DFT results

crystal & space group & system & method & K$_0$ [GPa] \\
\hline
orthorhombic PtGeTe & Pca2$_1$, no. 29 & - & DFT-r2SCAN & 119 \\
orthorhombic Co$_2$Rh$_3$ & Cmmm, no. 65 & - & DFT-PBEsol & 255 \\
trigonal VMoTiO$_6$ & P-31c, no. 163 & - & MACE-MPA-0 (machine-learned potential) & 187 \\
cubic GeP$_2$ & Pa-3, no. 205 & - & DFT-r2SCAN & 85 \\
tetragonal AlV$_2$ & I4/mmm, no. 139 & fixed Nb$_2$Al cell & DFT-HSE06 & 52 \\
MgPdO3 & P63/mmc & - & MACE-MPA-0 (machine-learned potential) & 91 \\
cubic IrNaCs$_2$O$_6$ & Fm-3m, no. 225 & - & MACE-MPA-0 (machine-learned potential) & 43 \\
monoclinic Zn$_4$Ru$_2$La$_3$ & C2/m, no. 12 & - & DFT-PBEsol & 68 \\
Fe2P-type Pt2Ge & P-62m & - & DFT-PBEsol & 205 \\
CuAg2Se & C2/m & - & MACE-MPA-0 (machine-learned potential) & 60 \\
tetragonal PdHf$_2$Sb$_3$ & P-4m2, no. 115 & - & PET-OMat-S (machine-learned potential) & 95 \\
orthorhombic In$_3$Ti$_2$Hf$_3$ & Immm, no. 71 & - & MACE-MPA-0 (machine-learned potential) & 108 \\